{"compound": "titanium niobium nitride (Ti2NbN3)", "space_group": "I4/mmm", "method": "DFT (PBE)", "remark": "doubtful: it includes the strain energy of another functional's geometry", "formation energy [eV/atom]": -1.42}
{"compound": "ZnTiO2Cl2", "space_group": "Pmm2", "system": "2D sheet, 1 ML", "method": "PBE+D3(BJ)", "formation energy [eV/atom]": -1.97}
{"compound": "ε-In2S3", "method": "r2SCAN meta-GGA", "formation energy [eV/atom]": -0.77, "lab value": "In2S3 (SOL-A): formation enthalpy = -85 kcal/mol (298 K)"}
{"compound": "beta-quartz GeO2", "space_group": "P6222", "method": "r2SCAN meta-GGA", "formation energy [eV/atom]": -1.68, "lab value": "GeO2 (hexagonal, P3121): formation enthalpy = -1.9164 eV/atom (298 K, fluorine bomb calorimetry)"}